At the HSE06-D3(BJ)//r2SCAN+rVV10 with a CCSD(T) cluster correction level, the etch step H2O2(g) → H2O (near the surface, with no covalent bond to it) + O (on the site's own Si and its neighbour Si), with the surface's Si-Si (the named bond) parted (the first reaction of H2O2 near the Si-Si dimer bond of (*Ge)(*Si)(*SiH)SiH; Ge in place of one of the site's Si neighbours) on Si(100)-(2×1):H with one H on each dimer atom (in-plane supercell area: 1.18 nm2) (remark: not checked against measurements) shows an adsorption energy before reaction (negative if bound) of -0.21 eV and a reaction energy (from the separated reactants to the product) of -5.53 eV.
At the ωB97M-V//r2SCAN+rVV10 level, the etch step (*N)SiF3 + CHF3(g) → *N(CHF2) + SiF4(g) (CHF3 breaking the last Si-N back bond; once the site has reacted with 2 HF) on β-Si₃N₄(0001) at a coverage of 6.0 F nm⁻² plus 6.0 NH nm⁻² (in-plane supercell area: 1.50 nm2) (remark: not checked against measurements) shows an adsorption energy before reaction (negative if bound) of -0.37 eV, a reaction energy (from the separated reactants to the separated products) of -0.37 eV, a reaction energy (from the separated reactants to the separated products, at the best site found) of -0.61 eV and a reaction energy (from the separated reactants to the adsorbed products, before desorption) of -0.70 eV.
At the r2SCAN+rVV10 level, the etch step (*Si)GeF3 + F2(g) → *SiF + GeF4(g) (F2 breaking the last Ge-Si back bond; once the site has reacted with 2 F2) on Si0.5Ge0.5(100)-(2×1), with one F on each dimer atom (at a site where one Ge atom starts bonded to F at 1.70, F at 1.74, F at 1.75, Si at 2.38 Å, 1.22 nm² cell) (remark: not checked against measurements; one random arrangement of the alloy) shows an adsorption energy before reaction (negative if bound) of -0.13 eV and a reaction energy (from the separated reactants to the separated products) of -6.26 eV.
At the HSE06-D3(BJ)//r2SCAN+rVV10 level, the etch step (*O)2SiF(OH) + HF(g) → (*O)2SiF2 + H2O(g) (HF replacing OH) on amorphous SiO2 with 4.1 OH per nm² (at a site where one Si atom starts bonded to F at 1.59, O at 1.59, O at 1.61, O at 1.63 Å, 1.45 nm² cell) (remark: not checked against measurements; one patch of a glass that a learned potential made; one site of one small amorphous model; the reference surface relaxed to a lower form; the surface is metastable, as it has a lower form) shows an adsorption energy before reaction (negative if bound) of -0.44 eV, a reaction energy (from the separated reactants to the separated products) of -0.16 eV, a reaction energy (from the separated reactants to the adsorbed products, before desorption) of -0.45 eV and a desorption energy of the gaseous product of 0.29 eV.
At the HSE06-D3(BJ)//r2SCAN+rVV10 level, the reaction H(g) + Cl* → HCl(g) (abstraction by a radical) at a surface Si atom on chlorine-terminated Si(001)-2×1 surface with one carbon atom just beneath the reaction site (2.36 nm² simulation cell) (remark: not checked against measurements) shows an adsorption energy before reaction (negative if bound) of -0.02 eV, a reaction energy (from the separated reactants to the separated products) of -0.29 eV, a reaction energy (from the separated reactants to the adsorbed products, before desorption) of -0.55 eV and a desorption energy of the gaseous product of 0.26 eV.